First-principles data

Compound; Symmetry; Case; Functional; Remark; Result
Hf₂ZrSe₄Te₂; C2/m; -; r²SCAN+rVV10; -; density of states within about 0.2 eV of the Fermi level 0.096 states/eV per atom
ordered Ga₀.₅Al₀.₅N; Cm; (010)-oriented surface, 7.9 Å film; DFT-PBEsol; -; electron affinity 3.66 eV
MnPS3; C2/m; sheet, 2 layers; r²SCAN+rVV10; not the ground state; ionization energy 5.70 eV
hexagonal diamond Si; P6₃/mmc; (101̄0)-oriented surface, 6.7 Å film, hydrogen-capped; DFT-PBE; -; surface energy relative to the bulk and H2 molecules 0.138 J/m²
Hg₃Li; P6₃/mmc; (0001)-oriented surface, 7.2 Å film; DFT-PBE; -; "mean distance to the nearest neighbour 3.125 Å; distance between the film's outermost nuclei 5.302 Å; shortest distance between two atoms 2.962 Å"
In4AlSb4As; P1; -; DFT-PBE; -; volume 33.6 Å³ per atom
Ti2PtNiSi2; P21/m; (010) surface, 3.7 Å film; DFT-PBEsol; -; work function 4.58 eV
ordered CdS₀.₆Se₀.₂Te₀.₂; R3m; (112̄0)-oriented surface, 8.5 Å film; DFT-PBEsol; -; surface energy 0.31 J/m²